Calculated properties

* B3N2P in C222: DFT (r2SCAN) electron effective mass 0.36 mₑ
* calcium metaphosphate in C2/m, No. 12: hybrid DFT (HSE06) electron effective mass 0.49 mₑ
* BaBr₆K₂Mn in P-3m1, No. 164: DFT (r2SCAN) electron effective mass 1.15 mₑ
* CuInS₄Si in I-4, No. 82: MS0 electron effective mass 0.29 mₑ
* ordered NaIn₀.₅Ga₀.₅Te₂ in I-42m, No. 121: DFT (PBEsol) electron effective mass 0.13 mₑ
* B2Se2ClF in Amm2: DFT (PBEsol) (remark: doubtful) electron effective mass 0.76 mₑ
* MoS₄Sn in I-4, No. 82: TASK (remark: doubtful: the gap is so narrow that the bands may be inverted) electron effective mass 0.86 mₑ
* CdPb₃Se₃Te in R3m, No. 160: DFT-LDA electron effective mass 0.21 mₑ
* Ba₂PbSe₄Sr in P2/m, No. 10: MS2 (remark: doubtful) electron effective mass 0.45 mₑ
* Mg4Bi2AsPO12 in Amm2: DFT (r2SCAN) electron effective mass 0.82 mₑ
* B₂CTe in I-42d, No. 122: DFT (r2SCAN) electron effective mass 0.26 mₑ
* GaH₁₂NSn₃ in R3m, No. 160: r2SCAN+D3(BJ) electron effective mass 0.52 mₑ
* ordered SbSeI₀.₅Cl₀.₅ in C2/m, No. 12: rVV10 electron effective mass 0.22 mₑ
* AsCs₂PSi in Ima2, No. 46: DFT (r2SCAN) electron effective mass 0.57 mₑ
* ordered CsNaMg₀.₅Zn₀.₅O₂ in C2, No. 5: DFT-LDA electron effective mass 0.32 mₑ
* CaIn₂Se₄ in I422, No. 97: optB88-vdW electron effective mass 0.20 mₑ
* Ga₄MgO₇ in C2/c, No. 15: DFT (r2SCAN) electron effective mass 0.33 mₑ
* BaCuF4 in P4/mbm: MVS electron effective mass 2.97 mₑ
* Li2Ca2SbBi in P-6m2: DFT (PBEsol) electron effective mass 0.39 mₑ
* RbHgF in P4/nmm: PBEsol+D3 (remark: doubtful: it relaxed to a cell whose proportions differ from the given one's by over 8%) electron effective mass 0.10 mₑ
* K₂O₆Rb₂SSe in P3m1, No. 156: DFT (PBEsol) (remark: doubtful) electron effective mass 2.55 mₑ
* ordered Mg₀.₅Zn₀.₅Se in Cm, No. 8: WC electron effective mass 0.14 mₑ
* ordered KMg₀.₅Zn₀.₅AuSe₂ in C222, No. 21: DFT (PBEsol) electron effective mass 0.37 mₑ
* Zn6SeTe5 in P-4m2: DFT (r2SCAN) electron effective mass 0.12 mₑ
* SrS3 in Pc: mTASK (remark: doubtful) electron effective mass 0.97 mₑ
* Br₄Cl₂CsLiZr in C2, No. 5: DFT (r2SCAN) (remark: doubtful) electron effective mass 3.61 mₑ
* ordered Zn₀.₂₅Cd₀.₇₅Se₀.₂₅Te₀.₇₅ in Pmm2, No. 25: DFT-LDA electron effective mass 0.06 mₑ
* strontium hexafluorogermanate in R-3m, No. 166: DFT (r2SCAN) electron effective mass 0.59 mₑ
* MgP₂Sr₂ in Cmc2₁, No. 36: DFT (r2SCAN) electron effective mass 0.39 mₑ
* Al2TaNbO8 in Immm: SG4 electron effective mass 0.87 mₑ
* Al₇As₅Sb₂ in I-4m2, No. 119: DFT (r2SCAN) electron effective mass 0.39 mₑ
* KGeP in R3m: TASK electron effective mass 0.35 mₑ